With revTPSS, we obtain for a neutral H interstitial in Sr3AlO [Pm-3m] (40-atom cell) a mean density of states in a window of roughly ±0.4 eV centred on EF of 0.620 states/eV per atom. Calculations on a neutral In monovacancy in Pt3In [P63/mmc, no. 194] (24 atoms/cell) with TASK yield a mean density of states in a window of roughly ±0.4 eV centred on EF of 0.807 states/eV per atom. With vdW-DF3-opt1, we obtain for Cu8Ge (1 0 0) [I4/mmm, no. 139] (3.8 Å thick film) a workfunction of 4.48 eV. Calculations on a slab cut parallel to the (11-20) plane of SrIn2SnO6 (thickness: approx. 11 Å, indexing: ordered cell, substitution: S for outermost O) with DFT-r2SCAN yield an electron affinity (EA) of 4.63 eV. With DFT-HSE06, we obtain for Zn at the Ag position in Au3Ag2In3 [P63/mcm, no. 193] (1/8 substitution) a ΔE_sub of -0.05 eV. Calculations on Mn2FePtNiPd7 [Cm, no. 8] with HSE12s yield a total magnetic moment per atom of 1.33 μB/atom. Calculations on Se at the P position in In3NP2 [Imm2, no. 44] (1/10 substitution) with DFT (LDA) (remark: doubtful: it includes the strain energy of another functional's geometry) yield a ΔE_sub of -0.31 eV. With DFT-HSE06, we obtain for CrAg8 (0 0 1) [I4/mmm, no. 139] (6.1 Å thick film) (remark: doubtful: it includes the strain energy of another functional's geometry) a γ_surf of 0.90 J/m2. Calculations on Ti3Sn (1 0 0) [I4/mmm, no. 139] (6.0 Å thick film) with DFT-HSE06 yield a workfunction of 4.13 eV. With DFT-HSE06, we obtain for a neutral Ga-on-Cu antisite in CuGaSi2O6 [R3, no. 146] (40 atoms/cell) (remark: doubtful) a calculated largest eigenvalue gap in the neighborhood of the Fermi level of 1.394 eV. Calculations on Sc2TiAs3 (1 1 0) [I4/mmm, no. 139] (8.0 Å thick film) with SevenNet-0 (machine-learned potential) yield a γ_surf of 0.52 J/m2. With PET-MAD-S 1.6 (machine-learned potential), we obtain for BaPdAg2In4 [R-3m, no. 166] (remark: without LO-TO splitting) a maximum zone-center phonon frequency (no LO-TO splitting) of 140 1/cm. With optPBE-vdW, we obtain for Ti2TaZn6 (10-10) [P6/mmm, no. 191] (6.3 Å thick film) a workfunction of 4.86 eV. Calculations on Co3Ni3Cu [R3m, no. 160] with DFT-r2SCAN yield a mean density of states in a window of roughly ±0.4 eV centred on EF of 0.897 states/eV per atom, a spin polarization near EF of -68.36 % and a max. atomic spin moment ms of 1.891 Bohr magnetons. Calculations on the (11-20) surface of Co3Cu [R-3m] (4.9 Å film) with AM05 (remark: doubtful) yield a spin polarization near EF of -63.12 %. With r2SCAN+rVV10, we obtain for a neutral P vacancy (site 3 of 8) in Ga5Al3P8 [Pm] (32-atom cell) (remark: doubtful) a net μ_spin per cell of 0.333 Bohr magnetons and a max. atomic spin moment ms of 0.049 Bohr magnetons.